1. Sb$_{2}$Te$_{3}$(0001) (R$\bar{3}$m)/NaRhO$_{2}$(10$\bar{1}$4) (R$\bar{3}$m) interface: r2SCAN+rVV10 with HSE06 band edges band offset VBM(Sb$_{2}$Te$_{3}$) − VBM(NaRhO$_{2}$) 0.751 eV, band offset CBM(Sb$_{2}$Te$_{3}$) − CBM(NaRhO$_{2}$) -2.29 eV